Calculated properties

With optB88-vdW, we obtain for NiPtTe2 [R3m] (+2.25% biaxial strain parallel to (0001)) a DOS within ~0.2 eV of EF of 0.568 states/eV per atom, an average Fermi velocity of 6.216 10⁵ m/s, a strain energy of 9.943 meV atom⁻¹ and an average in-plane stress (tensile positive) of 3.244 GPa.